Simulation summary

TiN(100) in which 11.2 N per nm² have been replaced by O, from an initially bare slab, recoil ejection of Ti from the surface, Ti recoil perpendicular to and away from the surface, site 0.88 Å below the outermost atom, 5 Ti–O surface bonds, cell area 0.71 nm², 0 K
functional: DFT-r2SCAN
mean length of its Ti-O bonds to the surface (before the kick): 2.15 Å
Bader charge of the kicked Ti (before the kick): 1.43 e
mean Bader charge of the O bonded to it (before the kick): -1.41 e